AlRbTe₂ [I4/mcm, tetragonal] was studied in r2SCAN+rVV10, where its density equals 4.53 g/cm³, its energy above competing phases equals -86 meV/atom and its cohesive energy equals 3.36 eV/atom.